compound & symmetry & system & theory & remark & result \\
\hline
amorphous mixed oxide of indium, gallium and zinc in the atomic proportions 10:1:1 & - & In atom (with a share of the trapped electrons; neighbours O at 2.17, 2.20, 2.25 and 2.27 Å; nearest metal In at 2.98 Å; 1.91 Å from the defect) at an O vacancy holding one H (charge -1; as H on metal; the missing O was bonded to 4 In; nearest metals In at 1.7 Å, In at 1.9 Å, In at 2.6 Å, In at 2.6 Å and In at 4.0 Å) & LAK ΔSCF on r2SCAN geometries & not checked against measurements; a learned potential made the glass; it may ionize in a larger cell; metals trap two of the electrons, and in HSE06 such forms are almost never as stable as charge +1; without the cell's charged background, about 0.2 eV higher per unit of positive charge & core-level In 3d binding-energy shift (relative to its element's mean in the defect-free film) -0.16 eV \\
low quartz (silica) & - & boron–zirconium complex (B$_{Si}$–Zr$_{Si}$), charge 0, spin 1/2, about C1 symmetry, nucleus: Zr with 5 O at 1.91 to 2.84 Å, part of the defect, 2.06 Å from the atom with the most spin & PBEsol on HSE06 geometries & the isotropic part is numerically unsure by about 3 MHz; the isotropic part lacks core polarization & isotropic ⁹¹Zr hyperfine coupling a 2.48 MHz \\
Al$_2$O$_3$ (alumina) & R-3c, No. 167 & cleavage fracture on a (01-12) plane decorated with Sc_Al substitutional defects, corundum-type structure, 2.05 Sc per nm² or 1 per 2 primitive cells of the plane, neutral cell, cut between atomic planes 1.35 Å apart, with O outermost on both sides & r2SCAN & - & rigid separation energy (at a rigid opening of 2.2 Å) 4.498 J/m²; rigid separation energy (rigidly separated, far apart) 4.734 J/m² \\
amorphous mixed oxide of indium, gallium and zinc in the atomic proportions 5:1:6 & - & metal atom (of those within 4 Å) whose 1s level changes most at an O vacancy (charge +2) & HSE06 ΔSCF on r2SCAN geometries & not checked against measurements; a learned potential made the glass; without the cell's charged background, about 0.2 eV higher per unit of positive charge; some sites include a lasting rearrangement of the glass & core-level Zn 2p binding-energy shift (relative to its element's mean in the defect-free film, mean over 14 sites where that is Zn) 0.57 eV; core-level Zn 2p binding-energy shift (relative to its element's mean in the defect-free film, lowest of 14 sites where that is Zn) -0.32 eV; core-level Zn 2p binding-energy shift (relative to its element's mean in the defect-free film, highest of 14 sites where that is Zn) 1.04 eV; core-level Zn 2p binding-energy shift (relative to its element's mean in the defect-free film, mean over the 5 sites where it's bonded to 3 O) 0.93 eV; core-level Zn 2p binding-energy shift (relative to its element's mean in the defect-free film, mean over the 8 sites where it's bonded to 4 O) 0.36 eV \\
Si(100)-(2×1) slab fully Cl-capped at the dimers, one Cl per dimer atom & - & etch step Cl(g) → Cl (on its neighbour Si), with none of the surface's bonds parted (the first reaction of Cl• near the C-Si back bond of (*Si)2(*SiCl)CCl; C in place of the reacting Si atom), periodic surface cell, 1.18 nm² in area & HSE06-D3(BJ)//r2SCAN+rVV10 & this method missed its lab check on barriers; a structure isn't fully relaxed; another bond may react more easily; its electronic state is in doubt; semilocal DFT tends to lower or remove radicals' barriers; the etchant has already bound at the start; the saddle may be that of another motion & activation barrier (from the start of the path) 0.29 eV \\
amorphous mixed oxide of indium, gallium and zinc in the atomic proportions 1:4:1 & - & O atom (bonded to 1 In, 2 Ga and 1 Zn; 3.37 Å from the defect) at interstitial H (charge -1; as a hydroxyl; nearest metals Ga at 2.4 Å, In at 2.7 Å, Ga at 3.0 Å, Ga at 3.3 Å and Ga at 3.4 Å) & r2SCAN & such values missed their lab check; a learned potential made the glass; metals trap two of the electrons, and in HSE06 such forms are almost never as stable as charge +1; includes a lasting rearrangement of the glass; the sign means little, as η is near 1 & quadrupole coupling C_Q of ¹⁷O 2.15 MHz; field-gradient asymmetry η 0.92 \\
solid Zn2(C9H18NO)2(Et)2 (C9H18NO has SMILES CC1(C)CCCC(C)(C)N1[O-]) & - & molecular crystal (P-1, 1 f.u. per primitive cell), disordered crystal modelled with a single ordered arrangement & rev-vdW-DF2 & - & mean Zn-O bond length 1.977 Å; mean Zn-C bond length 1.950 Å; shortest intermolecular H-H contact 2.00 Å; shortest intermolecular C-H contact 2.76 Å; shortest intermolecular C-C contact 3.77 Å \\
indium zinc oxide (amorphous, 1 In per 1 Zn) & - & O atom (neighbours Zn at 1.97 Å (which has 3 O), Zn at 2.13 Å (5 O), Zn at 2.13 Å (4 O), In at 2.17 Å (6 O), Zn at 2.50 Å (5 O); 2.51 Å from the defect) at an O vacancy with one H 2.3 Å away (charge -1; as H on metal; the missing O was bonded to 1 In and 3 Zn; the metals nearest to the vacant site are In at 1.5 Å, Zn at 1.7 Å, Zn at 1.9 Å, Zn at 2.4 Å and Zn at 3.4 Å) & r2SCAN & not checked against measurements; a learned potential made the glass; it may ionize in a larger cell; metals trap two of the electrons, and in HSE06 such forms are almost never as stable as charge +1; without the cell's charged background, about 0.2 eV higher per unit of positive charge; with the core hole its sign may differ & initial-state O 1s binding-energy shift (relative to its element's mean in the defect-free film) 0.00 eV; initial-state O 1s binding-energy shift (relative to the same atom without the defect) 0.64 eV \\
SiH$_2$I$_2$ on clean Ta(110) & - & coverage 0.81 per nm², reacted: split into SiH (on Ta), H (on Ta) and 2 × I (on Ta), 1 Si-H and 2 I-Si bonds opened & r2SCAN+rVV10 & - & net Bader charge on the adsorbate's original atoms -2.41 e; work function change on adsorption -0.55 eV \\
amorphous mixed oxide of indium, gallium and zinc in the atomic proportions 1:1:2 & - & O atom (of those within 4 Å) whose 1s level changes most at an O vacancy (charge +2) & r2SCAN with half a core hole & such values missed their lab check; a learned potential made the glass; some sites aren't minima in HSE06; most sites include a lasting rearrangement of the glass & scatter (1σ) of the centroid of the O K-edge absorption (over 35 sites) 0.31 eV; centroid of the O K-edge absorption (over 528 to 548 eV, with 1 eV broadening, calibrated to ZnO's measured peak, mean over the 3 sites where it's bonded to 1 Ga and 2 Zn) 538.94 eV; centroid of the O K-edge absorption (over 528 to 548 eV, with 1 eV broadening, calibrated to ZnO's measured peak, mean over the 5 sites where it's bonded to 1 Ga and 3 Zn) 538.86 eV; centroid of the O K-edge absorption (over 528 to 548 eV, with 1 eV broadening, calibrated to ZnO's measured peak, mean over the 3 sites where it's bonded to 2 In and 2 Zn) 538.38 eV; centroid of the O K-edge absorption (over 528 to 548 eV, with 1 eV broadening, calibrated to ZnO's measured peak, mean over the 3 sites where it's bonded to 1 In, 1 Ga and 1 Zn) 538.80 eV; centroid of the O K-edge absorption (over 528 to 548 eV, with 1 eV broadening, calibrated to ZnO's measured peak, mean over the 5 sites where it's bonded to 1 In, 1 Ga and 2 Zn) 538.74 eV \\
fcc Al Σ9 (221)/[1-10] symmetric tilt GB with Ga substituted for Al & - & 80-site bicrystal (narrowest width 5.6 Å, GBs 14 Å apart) with one Ga per 0.48 nm² of GB, stretched normal to the GB plane at 0 K with the lateral cell vectors frozen & PBEsol & not checked against measurements; the boundary with Ga gave way in part first, so it may depend much on the loading steps; the clean boundary gave way in part first, so it may depend much on the loading steps; too small to tell from the scatter between runs & change in the ideal tensile strength from the clean boundary's 4.7 % \\
hydroxylated hexagonal La2O3(0001), with 10.0 OH per nm² & - & Cl atom (bonded to La of the surface; accepting 3 H bonds from O) of reacted Cl2 (split into 2 × Cl (on La)), coverage 0.83 per nm² & HSE06 ΔSCF on r2SCAN+rVV10 geometries & not checked against measurements; one of several forms of this termination; the surface is metastable, as it has a lower form; other products may be lower; a little less sure, as it converged slowly & core-level Cl 2p3/2 binding-energy shift (relative to Cl bonded to Cl in gaseous Cl2) -6.89 eV \\
cubic boron arsenide & - & interstitial iron, q = +1, 3 unpaired spins, without phonon-carrier scattering & r2SCAN + T-matrix and Boltzmann transport & this method missed its lab check on dopants that give free carriers; leaves out scattering by the defect's spin or reorientation; rough, as its electronic state depends on the k-points & threshold defect concentration (lowering the lattice thermal conductivity at 300 K by 10%) 3.9e+17 cm⁻³; threshold defect concentration (lowering the lattice thermal conductivity at 300 K by 50%) 4.1e+18 cm⁻³ \\
bare Co(0001) & - & W atom (in Cl4W; bonded to 4 Cl, and to 4 Co of the surface) of the adsorbed product of the step WCl5 → WCl4* + Cl*, coverage 1.19 per nm² & PBEsol ΔSCF on r2SCAN+rVV10 geometries & not checked against measurements; the program warned about the relaxation's electronic state; the product may have lower forms; about the mean of a spin-split line; less sure for a transition metal in a compound & core-level W 4f7/2 binding-energy shift (relative to W bonded to 6 F in gaseous WF6, after adding the adsorbate-free surface's work function) -7.79 eV \\
monoclinic hafnium oxide & - & titanium–lithium complex (Ti$_{Hf}$–Li$_{i}$), charge -1, spin 1, about C1 symmetry, nucleus: Ti with 7 O at 2.09 to 2.38 Å and 1 Li at 2.31 Å, part of the defect and with the most spin & DD-PBE0 on HSE06 geometries & not checked against measurements; the sign means little, as η is near 1 & quadrupole coupling eQVzz/h of ⁴⁷Ti 23.2 MHz \\
H-terminated Si$_{0.5}$Ge$_{0.5}$(100)-(2×1) with one H per dimer atom & - & etch step (*Ge)(*GeH)(*Si)Si(OH) + H2O(g) → (*Ge)(*Si)Si(OH)2 + *GeH2 (H2O breaking the Si-Ge dimer bond), initial coordination shell of Si: O at 1.66 Å, Si at 2.36 Å, two Ge at 2.40 and 2.46 Å, rupture of the 2.46 Å bond, supercell area 1.22 nm² & transition-state theory on HSE06-D3(BJ)//r2SCAN+rVV10 & r2SCAN+rVV10 missed its lab check on barriers; one random arrangement of the alloy & log10 of the rate constant of crossing the barrier in s⁻¹ (from the adsorbed state, 25 °C) -9.2; log10 of the rate constant of crossing the barrier in s⁻¹ (from the adsorbed state, 250 °C) 0.0; log10 of the rate constant of crossing the barrier in s⁻¹ (from the adsorbed state, 600 °C) 4.8 \\
interstitial O atom in the vicinity of the a-HfO$_2$/a-SiO$_2$ interface & - & site in a-HfO$_2$ at 5.3 Å from interface no. 1, bound to 2 O in the +2 state and to 3 Hf in the -2 state & TASK & one site in one model; a metastable level in HSE06; the defect moves or rebonds away from this site; not converged with the cell's size; the same calculation in HSE06 missed its lab check & transition level above valence band of amorphous HfO2 (0/-1) 1.52 eV \\
zinc-blende gallium arsenide & F-43m, No. 216 & gallium-site rhodium, ground-state configuration in each charge state & r2SCAN & - & relaxation volume (charge +1, Fermi level at the valence band top) -2.1 Å³; relaxation volume (charge +1, Fermi level at the conduction band bottom) 15.6 Å³; slope of the formation energy with tensile biaxial strain in the (001) plane (charge +1, Fermi level at the valence band top, minimum over orientations) -22 meV/%; slope of the formation energy with tensile biaxial strain in the (001) plane (charge +1, Fermi level at the valence band top, maximum over orientations) 28 meV/%; slope of the formation energy with tensile strain under uniaxial stress along [110] (charge +1, Fermi level at the valence band top, minimum over orientations) -45 meV/%; slope of the formation energy with tensile strain under uniaxial stress along [110] (charge +1, Fermi level at the valence band top, maximum over orientations) 24 meV/% \\
gas-phase proton-transfer reaction W(CH$_3$O)F$_5$ + CH$_3$OH → W(CH$_3$O)$_2$F$_4$ + HF & - & - & ωB97X-D3(BJ) & - & reaction entropy at 298 K and 1 bar -35.6 J/(mol K); zero-point contribution to the reaction enthalpy -4.8 kJ/mol \\
indium gallium oxide (amorphous, 1 In per 1 Ga) & - & O atom (neighbours Ga at 1.84 Å (which has 4 O), Ga at 1.88 Å (3 O), In at 2.17 Å (6 O); 2.49 Å from the defect) at an O vacancy (charge 0; the missing O was bonded to 1 In and 2 Ga; nearest metals Ga at 1.5 Å, In at 1.6 Å, Ga at 2.6 Å, Ga at 3.3 Å and In at 3.4 Å) & LAK with a full core hole on r2SCAN geometries & such values missed their lab check; a learned potential made the glass & shift of the onset of the O K-edge absorption (relative to the same atom without the defect) -0.32 eV; shift of the centroid of the O K-edge absorption (relative to the same atom without the defect) -0.19 eV \\
amorphous mixed oxide of indium, gallium and zinc in the atomic proportions 5:1:3 & - & In atom (with a share of the trapped electrons; neighbours O at 2.12, 2.18, 2.30 and 2.52 Å; nearest metal Zn at 3.11 Å; 3.77 Å from the defect) at interstitial H (charge -1; as a hydroxyl; nearest metals Zn at 2.5 Å, Zn at 2.8 Å, In at 2.8 Å, In at 2.8 Å and Zn at 2.8 Å) & r2SCAN & such values missed their lab check, which had only other elements; a learned potential made the glass; it may ionize in a larger cell; metals trap two of the electrons, and in HSE06 such forms are almost never as stable as charge +1; includes a lasting rearrangement of the glass; the sign means little, as η is near 1 & quadrupole coupling C_Q of ¹¹⁵In -176 MHz; field-gradient asymmetry η 0.94 \\
4H-silicon carbide & - & magnesium–fluorine complex (Mg$_{Si}$–F$_{i}$), ground-state configuration in each charge state & HSE06 & not checked against measurements & lowest principal value of the elastic dipole (positive if it expands the crystal) (charge 0) 16.9 eV; middle principal value of the elastic dipole (positive if it expands the crystal) (charge 0) 20.9 eV; highest principal value of the elastic dipole (positive if it expands the crystal) (charge 0) 28.7 eV \\
polar Pca2₁ Hf$_{0.5}$Zr$_{0.5}$O$_2$ containing Sc on 12.5% of cation sites together with compensating O-site vacancies on 3.12% of O sites & - & in-plane lattice fixed to the polar phase's (111) plane at 0% biaxial strain, most stable orientation of this phase, one Hf$_{14}$Zr$_{14}$Sc$_4$O$_{62}$ special quasirandom structure & r2SCAN+rVV10 & - & mean Bader charge of Sc 2.12 e; mean Bader charge of Hf 2.73 e; mean Bader charge of Zr 2.68 e; mean Bader charge of O -1.36 e \\
RP-phase Sr$_5$Ti$_4$O$_{13}$ with 1 Ca_Sr per 2 f.u. & - & P1 symmetry, relaxed to zero stress & r2SCAN+rVV10 & not checked against measurements & largest displacement of O from its ideal site 0.27 Å \\
amorphous mixed oxide of indium, gallium and zinc in the atomic proportions 2:2:1 & - & mean spectrum of 8 random O atoms, melt-quench model no. 7, without defects, 1 eV smearing, energy calibration from the experimental ZnO peak position & r2SCAN with half a core hole & not checked against measurements; a learned potential made the glass & peak cross-section of the O K-edge absorption (1st of 2 peaks) 1.03 Mb; peak cross-section of the O K-edge absorption (2nd of 2 peaks) 0.97 Mb \\
the gas-phase ion-pair formation e⁻ + Sc(NEtMe)2(OH) → Sc(NEtMe)2⁺ (rearranged) + OH⁻ + e⁻ & - & - & ωB97M-V//ωB97X-D3(BJ) & not checked against measurements & thermochemical threshold energy at 0 K 8.68 eV \\
CH$_3$CH$_2$CH$_2$C adsorbed on the Al/Ru termination of RuAl(110) & - & - & rev-vdW-DF2 & this method missed its lab check & formation energy (against CH4(g) and H2(g)) 2.07 eV \\
diamond-cubic germanium & - & tantalum substitutional, q = +1, Ta displaced from the lattice site on relaxation, similar to a vacancy–interstitial complex & PBEsol & from a small supercell, whose images affect the defect strongly; the host's gap nearly or wholly closes in this functional; the force constants are rough; sensitive to a small gap between the defect's levels & on-site force constant of Ta (softest direction) 11.2 eV/Å²; on-site force constant of Ta (intermediate direction) 13.5 eV/Å²; on-site force constant of Ta (stiffest direction) 15.1 eV/Å² \\
amorphous mixed oxide of indium, gallium and zinc in the atomic proportions 3:2:1 & - & In atom (bonded to 6 O; 3.22 Å from the defect) at an O vacancy holding one H (charge -1; as H on metal; the missing O was bonded to 2 In and 1 Ga; nearest metals Ga at 1.7 Å, In at 1.8 Å, In at 2.2 Å, Ga at 3.1 Å and Ga at 3.4 Å) & HSE06 on r2SCAN geometries & such values missed their lab check, which had only other elements; a learned potential made the glass; it may ionize in a larger cell; metals trap two of the electrons, and in HSE06 such forms are almost never as stable as charge +1 & quadrupole coupling C_Q of ¹¹⁵In -253 MHz \\
Ti2N & P42/mnm & Ir migration by the vacancy mechanism, on Ti's site, paired with a vacancy of Ti & RPBE on r2SCAN geometries & the same calculation in r2SCAN missed its lab check & activation energy of diffusion at a fixed vacancy concentration 1.63 eV \\
V_O centre in the near-interface region of the SiO$_2$/4H-SiC(1-100) system & - & 2-coordinated site (all Si) in amorphous SiO$_2$, 4.4 Å away from interface 1 & HSE06 & one site in one model & net spin moment (charge state +1) 1 μB; shortest distance across the vacancy, Si-Si (charge state +1) 5.00 Å; largest Hirshfeld spin of one atom, on Si (charge state +1) 0.66 μB \\
the gas-phase ion-pair formation e⁻ + Ge(GeH3)Cl3 → Ge(GeH3)Cl2⁺ + Cl⁻ + e⁻ & - & - & CCSD(T)//ωB97X-D3(BJ) & not checked against measurements & thermochemical threshold energy at 0 K 7.85 eV \\